Computed values

HSE06 (partly with r²SCAN force constants) + T-matrix and Boltzmann transport run on wurtzite AlN (space group P63mc), V on Al's site, charge +2, no free-carrier scattering, 1e20 defects/cm³ (remark: the same calculation in r2SCAN missed its lab check on dopants that give free carriers) finished: mean rate of pure mass-difference scattering of phonons by defects at 2 THz = 0.10 ns⁻¹, mean rate of pure mass-difference scattering of phonons by defects at 3 THz = 0.59 ns⁻¹, mean rate of pure mass-difference scattering of phonons by defects at 4 THz = 2.4 ns⁻¹, mean rate of pure mass-difference scattering of phonons by defects at 6 THz = 32 ns⁻¹, mean rate of pure mass-difference scattering of phonons by defects at 8 THz = 46 ns⁻¹, mean rate of pure mass-difference scattering of phonons by defects at 12 THz = 36 ns⁻¹